TASK on r²SCAN geometries run on diamond (Fd-3m) with Si on 1.56% of the C sites (2.8×10²¹ cm⁻³), periodic array of neutral dopants, at the undoped r2SCAN lattice, no spin-orbit coupling (remark: not checked against measurements) finished: Ω_cell × rms electron–dopant matrix element M_kk′ for k and k′ 0.88 Å⁻¹ apart at 0.00 eV from the band edge = 24 eV Å³
TASK on r²SCAN geometries run on anatase TiO2 (I41/amd) with Ce on 6.25% of the Ti sites (1.8×10²¹ cm⁻³), periodic array of neutral dopants, at the undoped r2SCAN lattice, no spin-orbit coupling (remark: not checked against measurements) finished: Ω_cell × rms electron–dopant matrix element M_kk′ for k and k′ 0.66 Å⁻¹ apart at 0.12 eV from the band edge = 63 eV Å³
LAK on r²SCAN geometries run on InGaZnO4 (R3m) with Br on 2.78% of the O sites (1.4×10²¹ cm⁻³), crystal with Ga and Zn in separate layers, periodic array of neutral dopants, site beside 1 Ga and 3 Zn, at the undoped r2SCAN lattice, site symmetry m, no spin-orbit coupling (remark: not checked against measurements) finished: Ω_cell × rms electron–dopant matrix element M_kk′ for k and k′ 0.73 Å⁻¹ apart at 1.51 eV from the band edge = 25 eV Å³
TASK on r²SCAN+rVV10 geometries run on 2H-phase MoTe₂ (P63/mmc) with 2.08% S-for-Te substitution (dopant concentration 5.4×10²⁰ cm⁻³), bulk layered host at its undoped r2SCAN+rVV10 lattice constants, regularly spaced neutral dopants, without spin-orbit effects (remark: not checked against measurements) finished: Ω_cell × rms electron–dopant matrix element M_kk′ for k and k′ 0.59 Å⁻¹ apart at 0.02 eV from the band edge = 9 eV Å³
TASK on r²SCAN geometries run on P63mc ZnO containing 1.2×10²¹ cm⁻³ of P_Zn substitutional defects (2.78% of Zn sites), periodic array of neutral dopants, undoped r2SCAN lattice, site symmetry m, no SOC (remark: not checked against measurements; another form is close in energy, and other methods may prefer it) finished: Ω_cell × rms electron–dopant matrix element M_kk′ for k and k′ 0.60 Å⁻¹ apart at 1.05 eV from the band edge = 140 eV Å³
LAK on r²SCAN geometries run on Te-substituted GaSb (F-43m, Sb-site dopant fraction 6.25%, dopant concentration 1.1×10²¹ cm⁻³), neutral dopants in a periodic supercell, lattice constants fixed at the undoped r2SCAN+rVV10 values, without SOC (remark: not checked against measurements) finished: Ω_cell × rms electron–dopant matrix element M_kk′ for k and k′ 1.03 Å⁻¹ apart at 0.17 eV from the band edge = 41 eV Å³
r²SCAN run on ZnO (space group P63mc) with 1.39% Ti occupancy of the Zn sites (5.9×10²⁰ Ti atoms per cm³), regularly spaced neutral dopants, constrained to the pristine r2SCAN cell, no SO coupling (remark: not checked against measurements) finished: Ω_cell × rms electron–dopant matrix element M_kk′ for k and k′ 0.40 Å⁻¹ apart at 0.54 eV from the band edge = 45 eV Å³
HSE06 on r²SCAN geometries run on P63mc GaN containing 1.2×10²¹ cm⁻³ of Mn_Ga substitutional defects (2.78% of Ga sites), non-SOC calculation, ordered array of charge-neutral dopants, undoped r2SCAN cell parameters, dopant point group 3m (remark: not checked against measurements) finished: Ω_cell × rms electron–dopant matrix element M_kk′ for k and k′ 0.61 Å⁻¹ apart at 1.21 eV from the band edge = 24 eV Å³